Simulation summary

AlCu₆Zn₅ (010) surface (space group Cmmm, #65), 6.3 Å film; SOGGA (remark: doubtful); near-Fermi-level density of states (DOS, window half-width ≈ 0.2 eV) 0.512 states/eV per atom
Mg₂ScY₃ (space group P4/mmm, #123); v2-sregTM; near-Fermi-level density of states (DOS, window half-width ≈ 0.2 eV) 1.454 states/eV per atom
TaCu2 (space group P6/mmm); r2SCAN+SOC; near-Fermi-level density of states (DOS, window half-width ≈ 0.2 eV) 0.324 states/eV per atom; mean Fermi speed 5.418 10⁵ m/s
Ag₂Al₂Cu (112̄0) surface (space group R3m, #160), 7.1 Å film; r2SCAN+rVV10; near-Fermi-level density of states (DOS, window half-width ≈ 0.2 eV) 0.335 states/eV per atom